Simulation summary

TiNbVO6 (P21) | r2SCAN, with HSE06's ε∞ | frequency of the highest optical mode at the Γ point (LO–TO splitting included): 854 cm⁻¹ | greatest of the three principal refractive indices: 2.50